Calculated properties

crystal  system  functional  remark  log10 rate constant (cm3 molecule-1 s-1, 100 °C, high-P limit)  log10 rate constant (cm3 molecule-1 s-1, 200 °C, high-P limit)  log10 rate constant (cm3 molecule-1 s-1, 300 °C, high-P limit)  log10 rate constant (cm3 molecule-1 s-1, 400 °C, high-P limit)
the gas-phase reaction HfCpCl3 + Si(OH)(NH2)3 → Hf(OSi(NH2)3)Cl3 + CpH  second reactant: a molecular model of a silanol on nitride; surface modeled: silicon nitride  transition-state theory with Eckart tunneling on r2SCAN-D4//ωB97X-D3(BJ)  not checked against measurements; another of the model's groups binds in the highest saddle, which may lie too low  -17.9  -17.8  -17.7  -17.6
formation of BCl2 and CH3Cl from BCl3 and CH3 via gas-phase abstraction  -  transition-state theory with Eckart tunneling on CCSD(T)//ωB97X-D3(BJ)  this method's rates of abstraction were about tenfold off measurements  -34.2  -29.6  -26.6  -24.5
gas-phase oxidative addition Pt(acac)2 + HCl → PtH(acac)2Cl  acac: acetylacetonate  transition-state theory with Eckart tunneling on PBE0-D3(BJ)//ωB97X-D3(BJ)  the same calculation in ωB97M-V missed its lab check on rates; a far lower saddle may exist; may be far slower at low pressure  -50.5  -42.5  -37.3  -33.6
gas-phase reaction CH3C(O)OH + cyclo[OSiH2OSiH2OSiH2] → CH3C(O)OSiH2OSiH2OSiH2OH  second reactant: a molecular model of a siloxane ring of three Si; surface modeled: silica  transition-state theory with Eckart tunneling on CCSD(T)//ωB97X-D3(BJ)  not checked against measurements  -23.5  -21.7  -20.4  -19.6
the gas-phase protolysis ZrF4 + HCOOH → Zr(HCOO)F3 + HF  -  transition-state theory with Eckart tunneling on r2SCAN-D4//ωB97X-D3(BJ)  the same calculation in ωB97M-V missed its lab check on rates; overstated, as the saddle lies below the reactants  -12.6  -12.7  -12.8  -12.9
the gas-phase protolysis NbF5 + N2H4 → Nb(NH2NH)F4 + HF  -  transition-state theory with Eckart tunneling on r2SCAN-D4//ωB97X-D3(BJ)  the same calculation in ωB97M-V missed its lab check on rates; the pair may be trapped as a complex  -15.7  -15.5  -15.3  -15.2
gas-phase formation of WCl5I and HCl from WCl6 and HI by protonolysis  -  transition-state theory with Eckart tunneling on PW6B95-D3(BJ)//ωB97X-D3(BJ)  the same calculation in ωB97M-V missed its lab check on rates  -29.2  -25.6  -23.2  -21.5
silyl-transfer reaction ZrCl4 + SiH4 → Zr(SiH3)Cl3 + HCl in the gas phase  -  transition-state theory with Eckart tunneling on r2SCAN-D4//ωB97X-D3(BJ)  not checked against measurements  -38.5  -32.9  -29.2  -26.5